First-principles data

monoclinic Ba2GaSnAs(100) surface (space group No. 11), 7.5 Å thick film / HSE12s+SOC / electron affinity χ 2.93 eV
Li2O (space group P42/mnm), (001) surface, 10.7 Å film / EV93 / electron affinity χ 1.56 eV
rhombohedral LuBiO3(11-20) surface (space group No. 161), 11.8 Å thick film / r2SCAN / electron affinity χ 3.05 eV
Mn2SnF6 (space group P-31m), (11-20) surface, 11.1 Å film / PBEsol / electron affinity χ 2.75 eV
rhombohedral KLi2As(11-20) surface (space group No. 166), 11.0 Å thick film / r2SCAN / electron affinity χ 2.90 eV
monoclinic ordered In0.5Ga0.5S(010) surface (space group No. 11), 5.5 Å thick film / r²SCAN+rVV10 / electron affinity χ 3.53 eV
tetragonal Ti5Te4(101) surface (space group No. 87), 3.4 Å thick film / HSE06 / electron affinity χ 4.10 eV
rhombohedral FrRhF6(11-20) surface (space group No. 148), 12.0 Å thick film / r2SCAN / electron affinity χ 7.49 eV